We ran transition-state theory on rev-vdW-DF2//r2SCAN+rVV10 (no better than guessing on published processes) on the initial uptake of RuO4 after the inhibitor benzotriazole (100 Pa; a layer with a one-molecule gap in each cell wherever it stays) on clean TiN(100) vs. a-SiO₂ with 4.1 OH/nm² (partial pressure of the precursor: 10 Pa) (remark: this method missed its lab check on sticking probabilities; first steps on ideal surfaces, not a film's selectivity; one patch of a glass that a learned potential made; the limits are for a further step that takes 1 s or no time; the slab has a lower form; this approach missed its lab check on selectivity; uptake on SiO2 is rough; uptake on TiN(100) is rough) and found that its lower limit of log10 of the uptake rate on TiN(100) over that on SiO2 (150 °C) is -1.3, its lower limit of log10 of the uptake rate on TiN(100) over that on SiO2 (250 °C) is -1.1, its lower limit of log10 of the uptake rate on TiN(100) over that on SiO2 (350 °C) is -1.3, its upper limit of log10 of the uptake rate on TiN(100) over that on SiO2 (150 °C) is 0.8, its upper limit of log10 of the uptake rate on TiN(100) over that on SiO2 (250 °C) is 3.0 and its upper limit of log10 of the uptake rate on TiN(100) over that on SiO2 (350 °C) is 4.2.